Compound	Space group	Method	Colour CIELAB (L*)	Colour CIELAB (a*)	Colour CIELAB (b*)	Colour CIELAB (C*)
La2Mg4NiPt	Amm2	DFT (r2SCAN)	83	-2	3	4
SrRuZnGa2	P4/mmm, #123	DFT (r2SCAN)	69	0.00	-6	6
Fe15Ni	Pm-3m, #221	DFT (r2SCAN)	78	-1	4	4
Ba3Cu2Zn2Sb4	P-3m1, #164	r²SCAN+rVV10	72	3	4	5
titanium diantimonide	Pnma, #62	DFT (r2SCAN)	80	0.00	-1	1
Sc3RuC4	C2/m, #12	DFT (r2SCAN)	72	0.00	1	1
CaNi2P2	I4/mmm, #139	DFT (r2SCAN)	70	4	-2	5
ScRuGa2	Fm-3m	DFT (r2SCAN)	75	-3	2	4
La2Pd2SiAs	P-6m2, #187	DFT (r2SCAN)	66	12	-1	12
CuS	P63mc	DFT (r2SCAN)	86	6	66	66
Au2Zn3	Cmcm, #63	DFT (r2SCAN)	86	5	3	6
Ca2MgRh2Sn3	Cm	DFT (r2SCAN)	74	0.00	3	3
AuZn13	C2/m, #12	DFT (r2SCAN)	91	0.00	-1	2
LaRh2As2	I4/mmm, #139	DFT (r2SCAN)	77	-1	5	5
TiPd5Al	P4/mmm	DFT (r2SCAN)	85	-2	-3	3
AuZr2O2	I4/mmm, #139	DFT (r2SCAN)	71	-1	28	28
ZrRhIrPt	Pmmm, #47	DFT (r2SCAN)	76	0.00	-8	8
Zr4Ir	I4/m, #87	DFT (r2SCAN)	81	0.00	3	3
BaPd3Si2	P6/mmm	DFT (r2SCAN)	75	-3	14	14
In3SnBi2	C2/c, #15	r²SCAN+rVV10	90	0.00	-2	2
BaNiGe	Pnma, #62	DFT (r2SCAN)	71	0.00	7	7
Mg8NiAu2	C2/m, #12	DFT (r2SCAN)	90	-3	2	4
CaRu2SiC	Cmcm, #63	DFT (r2SCAN)	72	-1	0.00	1
TiCo3Ir2Al2	P-4m2, #115	DFT (r2SCAN)	78	1	1	2